Calculated properties

TiMnCoRh (F-43m); r2SCAN meta-GGA; shear modulus 63.6 GPa; Young's modulus 170 GPa; universal anisotropy index 1.8
CeSnOS2 (P4/nmm), Sn-119 Mossbauer data; r2SCAN meta-GGA; quadrupole splitting (Sn) 0.54 mm/s; field gradient Vzz (Sn) -6.54 ×10²¹ V/m²; field gradient's asymmetry (Sn) 0.00
Ti3NbIn (Cmcm); r²SCAN + SOC; magnetic anisotropy constant 0.095 MJ/m³; magnetic anisotropy energy 0.027 meV per magnetic atom
NbO2I (Pnma); HSE06 + SOC; undoped Seebeck coefficient (a, 900 K) 430 μV/K; undoped Seebeck coefficient (c, 900 K) 3 μV/K